Calculated properties

* pair of neutral Ar and Se atoms in vacuum, spin treatment: unrestricted, state: lowest found: scalar-relativistic r²SCAN net number of unpaired spins (1.1 Å apart) 0.00, net number of unpaired spins (1.2 Å apart) 0.00, net number of unpaired spins (1.3 Å apart) 0.00, net number of unpaired spins (1.4 Å apart) 0.00, net number of unpaired spins (1.5 Å apart) 0.00, net number of unpaired spins (1.6 Å apart) 0.00
* pair of neutral Cd and Sb atoms in vacuum, spin treatment: unrestricted, state: lowest found: scalar-relativistic ωB97M-V (remark: unlike r2SCAN's) net number of unpaired spins (0.35 Å apart) 1
* pair of neutral Zn and Nb atoms in vacuum, spin treatment: unrestricted, state: lowest found: scalar-relativistic ωB97M-V (remark: unlike r2SCAN's) net number of unpaired spins (1.4 Å apart) 3, net number of unpaired spins (1.5 Å apart) 3
* pair of neutral N and Os atoms in vacuum, spin treatment: unrestricted, state: lowest found: scalar-relativistic r²SCAN net number of unpaired spins (1.1 Å apart) 1, net number of unpaired spins (1.2 Å apart) 1, net number of unpaired spins (1.3 Å apart) 1, net number of unpaired spins (1.4 Å apart) 1, net number of unpaired spins (1.5 Å apart) 1
* pair of neutral Ir and Tl atoms in vacuum, spin treatment: unrestricted, state: lowest found: scalar-relativistic MP2 (remark: unlike r2SCAN's) net number of unpaired spins (0.45 Å apart) 2
* pair of neutral Xe and Hf atoms in vacuum, spin treatment: unrestricted, state: lowest found: scalar-relativistic ωB97M-V (remark: unlike r2SCAN's) net number of unpaired spins (0.45 Å apart) 2, net number of unpaired spins (1.3 Å apart) 0.00, net number of unpaired spins (1.5 Å apart) 2, net number of unpaired spins (1.6 Å apart) 2
* pair of neutral Mg and Fe atoms in vacuum, spin treatment: unrestricted, state: lowest found: scalar-relativistic r²SCAN net number of unpaired spins (0.15 Å apart) 0.00, net number of unpaired spins (0.2 Å apart) 0.00, net number of unpaired spins (0.25 Å apart) 0.00, net number of unpaired spins (0.3 Å apart) 0.00, net number of unpaired spins (0.35 Å apart) 0.00, net number of unpaired spins (0.4 Å apart) 0.00
* pair of neutral O and W atoms in vacuum, spin treatment: unrestricted, state: lowest found: scalar-relativistic MP2 (remark: unlike r2SCAN's) net number of unpaired spins (1.5 Å apart) 2
* an isolated pair of neutral C and Cs atoms, lowest electronic state found, spin-unrestricted: scalar-relativistic Hartree-Fock (remark: unlike r2SCAN's) net number of unpaired spins (1.8 Å apart) 3
* pair of neutral Na and Y atoms in vacuum, spin treatment: unrestricted, state: lowest found: scalar-relativistic r²SCAN net number of unpaired spins (0.5 Å apart) 0.00, net number of unpaired spins (0.6 Å apart) 2, net number of unpaired spins (0.7 Å apart) 2, net number of unpaired spins (0.8 Å apart) 2, net number of unpaired spins (0.9 Å apart) 2, net number of unpaired spins (1.4 Å apart) 2
* pair of neutral Y and Xe atoms in vacuum, spin treatment: unrestricted, state: lowest found: scalar-relativistic MP2 (remark: unlike r2SCAN's) net number of unpaired spins (1.5 Å apart) 1
* pair of neutral As and Cs atoms in vacuum, spin treatment: unrestricted, state: lowest found: scalar-relativistic PBE0 (remark: unlike r2SCAN's) net number of unpaired spins (0.45 Å apart) 2
* an isolated pair of neutral Na and Ti atoms, lowest electronic state found, spin-unrestricted: scalar-relativistic MP2 (remark: unlike r2SCAN's) net number of unpaired spins (1 Å apart) 1
* pair of neutral Ga and Ge atoms in vacuum, spin treatment: unrestricted, state: lowest found: scalar-relativistic Hartree-Fock (remark: unlike r2SCAN's) net number of unpaired spins (1.8 Å apart) 3
* an isolated pair of neutral He and I atoms, lowest electronic state found, spin-unrestricted: scalar-relativistic r²SCAN net number of unpaired spins (1.4 Å apart) 1, net number of unpaired spins (1.5 Å apart) 1, net number of unpaired spins (1.6 Å apart) 1, net number of unpaired spins (1.8 Å apart) 1, net number of unpaired spins (2 Å apart) 1, net number of unpaired spins (2.2 Å apart) 1
* pair of neutral Li and Ti atoms in vacuum, spin treatment: unrestricted, state: lowest found: scalar-relativistic CCSD(T) (remark: unlike r2SCAN's) net number of unpaired spins (0.125 Å apart) 1, net number of unpaired spins (1.1 Å apart) 1, net number of unpaired spins (1.2 Å apart) 1, net number of unpaired spins (1.3 Å apart) 1
* pair of neutral Be and Sc atoms in vacuum, spin treatment: unrestricted, state: lowest found: scalar-relativistic LDA (remark: unlike r2SCAN's) net number of unpaired spins (0.1 Å apart) 1, net number of unpaired spins (1.6 Å apart) 1
* pair of neutral C and I atoms in vacuum, spin treatment: unrestricted, state: lowest found: scalar-relativistic r²SCAN net number of unpaired spins (1.1 Å apart) 1, net number of unpaired spins (1.2 Å apart) 1, net number of unpaired spins (1.3 Å apart) 1, net number of unpaired spins (1.4 Å apart) 1, net number of unpaired spins (1.5 Å apart) 1, net number of unpaired spins (1.6 Å apart) 1
* pair of neutral Ca and Br atoms in vacuum, spin treatment: unrestricted, state: lowest found: scalar-relativistic r²SCAN net number of unpaired spins (1.2 Å apart) 1, net number of unpaired spins (1.3 Å apart) 1, net number of unpaired spins (1.4 Å apart) 1, net number of unpaired spins (1.5 Å apart) 1, net number of unpaired spins (1.6 Å apart) 1, net number of unpaired spins (1.8 Å apart) 1
* pair of neutral Ge and Ta atoms in vacuum, spin treatment: unrestricted, state: lowest found: scalar-relativistic MP2 (remark: unlike r2SCAN's) net number of unpaired spins (1.6 Å apart) 1, net number of unpaired spins (1.8 Å apart) 1, net number of unpaired spins (2 Å apart) 1, net number of unpaired spins (2.2 Å apart) 1
* pair of neutral Co and Ru atoms in vacuum, spin treatment: unrestricted, state: lowest found: scalar-relativistic MP2 (remark: less sure, as one determinant describes the pair poorly; unlike r2SCAN's) net number of unpaired spins (0.9 Å apart) 1, net number of unpaired spins (1.6 Å apart) 1, net number of unpaired spins (1.8 Å apart) 1
* pair of neutral B and Cl atoms in vacuum, spin treatment: unrestricted, state: lowest found: scalar-relativistic r²SCAN net number of unpaired spins (0.7 Å apart) 2, net number of unpaired spins (0.8 Å apart) 0.00, net number of unpaired spins (0.9 Å apart) 0.00, net number of unpaired spins (1 Å apart) 0.00, net number of unpaired spins (1.1 Å apart) 0.00, net number of unpaired spins (1.2 Å apart) 0.00
* pair of neutral V and Pd atoms in vacuum, spin treatment: unrestricted, state: lowest found: scalar-relativistic r²SCAN net number of unpaired spins (0.25 Å apart) 1, net number of unpaired spins (0.3 Å apart) 1, net number of unpaired spins (0.35 Å apart) 1, net number of unpaired spins (0.4 Å apart) 1, net number of unpaired spins (0.45 Å apart) 1, net number of unpaired spins (0.5 Å apart) 1
* pair of neutral Mg and Lu atoms in vacuum, spin treatment: unrestricted, state: lowest found: scalar-relativistic r²SCAN net number of unpaired spins (0.6 Å apart) 1, net number of unpaired spins (0.7 Å apart) 1, net number of unpaired spins (0.8 Å apart) 1, net number of unpaired spins (0.9 Å apart) 3, net number of unpaired spins (1 Å apart) 3, net number of unpaired spins (1.1 Å apart) 3